glassy InGaZnO$_4$, In atom (bonded to 5 O and 1 H; to 6 O without the defect; 2.06 Å from the defect) (the higher in coupling of 2 such) at an O vacancy holding two H (charge 0; as two H on metals; the missing O was bonded to 3 In and 1 Ga; nearest metals Ga at 1.7 Å, In at 2.1 Å, In at 2.3 Å, In at 2.6 Å and Zn at 3.4 Å)
functional: HSE06 on r²SCAN geometries
remark: such values missed their lab check, which had only other elements; a learned potential made the glass; the sign means little, as η is near 1
indium-115 quadrupolar coupling C_Q: 115 MHz

amorphous SiO2 with 4.1 Si-CH3 per nm², C atom (bonded to 3 H and C; C-C 1.51 Å) of intact adsorbed AlMe2(OiPr), coverage 0.69 per nm²
functional: r²SCAN ΔSCF on r²SCAN+rVV10 geometries
remark: not checked against measurements; one small patch, and a learned potential made the glass
C 1s core-level shift with respect to C bound to 3 H and one C in gas-phase dimethylaluminum isopropoxide (DMAI): -0.12 eV
initial-state part of the C 1s shift (relative to C bonded to 3 H and C in gaseous AlMe2(OiPr)): 0.77 eV
final-state (screening) part of the C 1s shift (relative to C bonded to 3 H and C in gaseous AlMe2(OiPr)): -0.89 eV